r2SCAN with semicore states predicts that an O atom (bonded to 2 In and 1 Ga at 1.82 to 2.13 Å) in InGaZnO4 in a low-density amorphous state at 4.75 g/cm³ (defect-free, quenched sample 2) (remark: such values missed their lab check; a learned potential made the glass) has a ¹⁷O quadrupole coupling C_Q (eQV_zz/h) of 4.56 MHz.